Simulation summary

Crystal	Symmetry	Case	Theory	Remark	²⁹Si isotropic hf coupling (A<sub>xx</sub> + A<sub>yy</sub> + A<sub>zz</sub>)/3 [MHz]	²⁹Si anisotropic HFCC A<sub>aniso</sub> (A∥ = A<sub>iso</sub> + 2A_aniso) [MHz]
diamond cubic Si	Fd-3m	Se on Si's site next to a vacancy of Si, charge +1, spin 1/2, about Cs symmetry, nucleus: Si with 4 Si at 2.36 Å, 3.81 Å from the atom with the most spin	HSE06	the isotropic part lacks core polarization	-25.4	-4.78